DFT results

When In2CTe [R3m] (+1% biaxial strain in the (0001) plane) is calculated with MACE-MPA-0 (machine-learned potential), the strain energy is 1.422 meV atom⁻¹ and the ⟨σ$_∥$⟩ (tension positive) is 0.892 GPa. When HfTi$_2$Nb$_3$C$_5$N [Cm, no. 8] (strained +2.25% in shear between [001] and [010]) is calculated with CHGNet 0.3.0 (machine-learned potential), the strain energy is 1.832 meV atom⁻¹ and the shearing stress is 2.327 GPa. When HfSnSi2O8 [I-4m2] (+2% biaxial strain in the (110) plane, other dimensions held) is calculated with SevenNet-l3i5 (machine-learned potential), the strain energy is 12.62 meV atom⁻¹ and the ⟨σ$_∥$⟩ (tension positive) is 8.808 GPa. We ran MACE-MPA-0 (machine-learned potential) on Mo4Cr4CN7 [P3m1] (-1% biaxial strain in the (0001) plane) and found that its strain energy is 4.056 meV atom⁻¹ and its ⟨σ$_∥$⟩ (tension positive) is -7.097 GPa. We ran LDA on an atomically thin sheet of SnBiSbTe$_4$ (biaxial in-plane strain ε = +3%) and found that its strain energy is 13.28 meV atom⁻¹ and its average in-plane stress (tensile positive) is 2.905 N/m. We ran PBE on CdZnO$_2$ [P3m1, no. 156] (-1.5% isotropic strain within the (0001) plane) and found that its strain energy is 3.298 meV atom⁻¹ and its ⟨σ$_∥$⟩ (tension positive) is -2.358 GPa. We ran MACE-MPA-0 (machine-learned potential) on Fe$_9$PtPd$_2$ [P4/mmm, no. 123] (-1% isotropic strain within the (001) plane) and found that its strain energy is 0.602 meV atom⁻¹ and its ⟨σ$_∥$⟩ (tension positive) is -0.845 GPa. We ran PET-OMat-S+D3(BJ) (machine-learned potential) on Zr$_3$SiO$_8$ [P$\bar{4}$3m, no. 215] ([110] axis strained by +3.6%, remaining dimensions unchanged) and found that its strain energy is 13.68 meV atom⁻¹ and its tension-positive uniaxial stress is 11.00 GPa. We ran PET-OMAD-S (machine-learned potential) on TiTaNbCo$_9$ [P4mm, no. 99] (+1.6% isotropic strain within the (001) plane) and found that its strain energy is 5.685 meV atom⁻¹ and its ⟨σ$_∥$⟩ (tension positive) is 5.032 GPa. When Al$_4$P$_3$Sb [R3m, no. 160] (+2% uniaxial strain parallel to [0001]) is calculated with GFN1-xTB (tight binding), the strain energy is 3.201 meV atom⁻¹ and the tension-positive uniaxial stress is 2.315 GPa. We ran MACE-MPA-0 (machine-learned potential) on HfZr$_5$Au$_2$Ag [Fmm2, no. 42] (+3% isotropic strain within the (001) plane) and found that its strain energy is 6.994 meV atom⁻¹ and its ⟨σ$_∥$⟩ (tension positive) is 1.567 GPa. When rock-salt AgCl (+0.8% isotropic strain within the (111) plane) is calculated with PBE+D3(BJ), the strain energy is 0.181 meV atom⁻¹ and the ⟨σ$_∥$⟩ (tension positive) is 0.161 GPa.